DFT results

C vacancy with added H near the interface of nitrided SiO2 on the polar faces of 4H-SiC, 3.8 Å into the 4H-SiC from interface 1, the Si face, (0001), of 4H-SiC against nitrided SiO2 by HISS (remark: one site in one model; shallow levels aren't counted; the passivant doesn't stay bonded at the defect; the defect moves or rebonds away from this site) → stable charge with the Fermi level at the VBM of 4H-SiC 3 e, stable charge with the Fermi level at the CBM of 4H-SiC -1 e